DFT results

r2SCAN+rVV10 gives a 5-atom Pt cluster on the bare m-HfO2(-111) surface (lowest-energy structure found, unreacted with the surface) (remark: this method missed its lab check; rests on an intact structure that is metastable against reacting with the surface) a binding energy per atom relative to isolated adatoms (positive = bound) of 1.37 eV and an adatom detachment energy (one atom, final state an isolated adatom) of 1.56 eV. DFT (PBEsol) gives iron cluster (n = 3) on a monolayer MoS2 support (lowest-energy structure found, unreacted with the surface) (remark: the same calculation in r2SCAN+rVV10 missed its lab check; rests on an intact structure that is metastable against reacting with the surface; a cluster changed between flat and heaped in this method) a binding energy per atom relative to isolated adatoms (positive = bound) of 0.45 eV, an adatom detachment energy (one atom, final state an isolated adatom) of 0.72 eV, a formation energy per metal atom (reference: bulk metal) of 2.33 eV and a mean adsorption energy per atom relative to free atoms (positive = exothermic) of 3.33 eV. r2SCAN+rVV10 gives Cu6 cluster adsorbed on clean TiN(100) (lowest-energy structure found, unreacted with the surface) (remark: this method missed its lab check) a binding energy per atom relative to isolated adatoms (positive = bound) of 1.13 eV, an adatom detachment energy (one atom, final state an isolated adatom) of 1.51 eV, a formation energy per metal atom (reference: bulk metal) of 1.05 eV, a mean adsorption energy per atom relative to free atoms (positive = exothermic) of 3.09 eV, an energy to split into supported clusters of 4 and 2 atoms of 2.15 eV and an energy to split into supported clusters of 3 and 3 atoms of 2.54 eV. RPBE predicts that a cluster of 5 Al atoms on the clean β-Mo2N(001) surface (lowest-energy structure found, unreacted with the surface) (remark: the same calculation in r2SCAN+rVV10 missed its lab check) has a binding energy per atom relative to isolated adatoms (positive = bound) of 0.22 eV, an adatom detachment energy (one atom, final state an isolated adatom) of 0.28 eV, a formation energy per metal atom (reference: bulk metal) of -0.29 eV, a mean adsorption energy per atom relative to free atoms (positive = exothermic) of 3.44 eV and an energy to split into supported clusters of 3 and 2 atoms of 0.46 eV. DFT (PBEsol) predicts that Al2/H-Si(111), with one H on every top Si atom (lowest-energy structure found, unreacted with the surface) (remark: the same calculation in r2SCAN+rVV10 missed its lab check; rests on an intact structure that is metastable against reacting with the surface) has a binding energy per atom relative to isolated adatoms (positive = bound) of 0.35 eV, an adatom detachment energy (one atom, final state an isolated adatom) of 0.71 eV, a formation energy per metal atom (reference: bulk metal) of 2.09 eV and a mean adsorption energy per atom relative to free atoms (positive = exothermic) of 1.72 eV. r2SCAN+rVV10 gives a 4-atom Ru cluster on θ-TaN(0001), with a full layer of NH in the places of the next N (lowest form found, unreacted with the surface) (remark: this method missed its lab check; a lower flat form between the capping groups may have been missed; rests on an intact structure that is metastable against reacting with the surface; the program warned about an electronic state; the slab's magnetism may be an artefact; a cluster changed between flat and heaped in this method; an idealized termination) a binding energy per atom relative to isolated adatoms (positive = bound) of 1.01 eV, a formation energy per metal atom (reference: bulk metal) of 3.14 eV, a mean adsorption energy per atom relative to free atoms (positive = exothermic) of 3.53 eV and an energy to split into supported clusters of 2 and 2 atoms of 3.24 eV. HSE06+D3(BJ)//r2SCAN+rVV10 gives Sb_6 on α-cristobalite SiO2(101) with 4.9 F/nm² (lowest-energy structure found, unreacted with the surface) (remark: the same calculation in r2SCAN+rVV10 missed its lab check) a binding energy per atom relative to isolated adatoms (positive = bound) of 2.15 eV, a mean adsorption energy per atom relative to free atoms (positive = exothermic) of 2.40 eV and an energy to split into supported clusters of 4 and 2 atoms of 1.52 eV. RPBE gives Ni6/Ru(0001) (lowest-energy structure found, unreacted with the surface) (remark: the same calculation in r2SCAN+rVV10 missed its lab check) a binding energy per atom relative to isolated adatoms (positive = bound) of 0.33 eV, an adatom detachment energy (one atom, final state an isolated adatom) of 0.57 eV, a formation energy per metal atom (reference: bulk metal) of 0.20 eV, a mean adsorption energy per atom relative to free atoms (positive = exothermic) of 3.93 eV, an energy to split into supported clusters of 4 and 2 atoms of 0.94 eV and an energy to split into supported clusters of 3 and 3 atoms of 0.78 eV. HSE06+D3(BJ)//r2SCAN+rVV10 predicts that a 6-atom Mo cluster on monolayer WSe2 (lowest form found, unreacted with the surface) (remark: the same calculation in r2SCAN+rVV10 missed its lab check) has a binding energy per atom relative to isolated adatoms (positive = bound) of 2.06 eV and a mean adsorption energy per atom relative to free atoms (positive = exothermic) of 3.08 eV. HSE06+D3(BJ)//r2SCAN+rVV10 gives Ni6 cluster adsorbed on clean AlN(10-10) (lowest-energy structure found, unreacted with the surface) (remark: the same calculation in r2SCAN+rVV10 missed its lab check; the program warned about an electronic state) a binding energy per atom relative to isolated adatoms (positive = bound) of 0.67 eV, a mean adsorption energy per atom relative to free atoms (positive = exothermic) of 3.15 eV and an energy to split into supported clusters of 4 and 2 atoms of 0.79 eV. DFT (PBEsol) predicts that Ru6/Cu(100) (lowest-energy structure found, unreacted with the surface) (remark: the same calculation in r2SCAN+rVV10 missed its lab check) has a binding energy per atom relative to isolated adatoms (positive = bound) of 1.64 eV, a formation energy per metal atom (reference: bulk metal) of 1.61 eV, a mean adsorption energy per atom relative to free atoms (positive = exothermic) of 6.16 eV, an energy to split into supported clusters of 4 and 2 atoms of 2.25 eV and an energy to split into supported clusters of 3 and 3 atoms of 3.87 eV. rev-vdW-DF2 predicts that a cluster of 6 Ir atoms on the clean β-Si3N4(0001) surface (lowest-energy structure found, unreacted with the surface) (remark: the same calculation in r2SCAN+rVV10 missed its lab check; the surface is metastable, as it has a lower form) has a binding energy per atom relative to isolated adatoms (positive = bound) of 0.25 eV, an adatom detachment energy (one atom, final state an isolated adatom) of 0.47 eV, a formation energy per metal atom (reference: bulk metal) of 1.24 eV, a mean adsorption energy per atom relative to free atoms (positive = exothermic) of 6.46 eV, an energy to split into supported clusters of 4 and 2 atoms of -0.31 eV and an energy to split into supported clusters of 3 and 3 atoms of -1.13 eV. r2SCAN+rVV10 predicts that cobalt cluster (n = 4) on a monolayer MoSe2 support (lowest-energy structure found, unreacted with the surface) (remark: this method missed its lab check; rests on an intact structure that is metastable against reacting with the surface) has a binding energy per atom relative to isolated adatoms (positive = bound) of 0.64 eV, an adatom detachment energy (one atom, final state an isolated adatom) of 1.26 eV, a mean adsorption energy per atom relative to free atoms (positive = exothermic) of 2.64 eV and an energy to split into supported clusters of 2 and 2 atoms of 1.26 eV. DFT (PBEsol) gives W_4 on ML 1T-PtSe2 (lowest-energy structure found, unreacted with the surface) (remark: the same calculation in r2SCAN+rVV10 missed its lab check; includes a reaction with the surface; rests on an intact structure that is metastable against reacting with the surface) a binding energy per atom relative to isolated adatoms (positive = bound) of -1.53 eV.